Calculated properties

crystal	symmetry	functional	remark	directionally averaged hole effective mass (harmonic mean) [m_0]
AsSb3Se2Te4	R3m	r2SCAN+D3(BJ)	doubtful: the gap is so narrow that the bands may be inverted	0.170
Hg2AlGa3Se4	Cm	mTASK	-	0.531